Calculated properties

[transition-state theory on r2SCAN+rVV10] amorphous SiO2 with 4.1 OH per nm², reaction [C2H2N3]* + Ru(EtCp)2 → EtCp* + [C2H2N3]Ru(EtCp) (Ru(EtCp)2 = bis(ethylcyclopentadienyl)ruthenium) at a full inhibitor layer of 1,2,4-triazole (bound by triazole + OH* → C2H2N3* + H2O; 3.4 per nm²), 1.45 nm² cell, gas at 10 Pa (remark: not checked against measurements; a higher saddle may lie on the way; from a constrained structure, not a true saddle; one patch of a glass that a learned potential made; the by-product is still bonded; the slab has a lower form; with estimated vibrations): lg(r_net / s⁻¹) per site, competing pathways excluded, T = 150 °C = -33.2, lg(r_net / s⁻¹) per site, competing pathways excluded, T = 250 °C = -27.5, lg(r_net / s⁻¹) per site, competing pathways excluded, T = 350 °C = -23.6
[r²SCAN] β-silicon nitride, magnesium at the silicon position adjacent to carbon at the silicon position, charge 0, C1 symmetry, local vibrational mode: the highest of 4 found about its light atoms, mainly a stretch of N-C (remark: further local modes may be missing): harmonic isotopic shift Δν relative to ¹²C on ¹³C labeling of the defect's C atom = -32.8 cm^-1, Δω_harm (¹⁴N → ¹⁵N at an N site 1.32 Å from the defect C) = -17.2 cm^-1